Computed values

At the r2SCAN level, one H trapped in an O vacancy in amorphous InGaZnO4 (EF = E_CBM, μ referenced to ½O2 and ½H2) (remark: a learned potential made the glass; not checked against measurements) shows a std. dev. of formation energy over sites, q = +1 of 0.33 eV.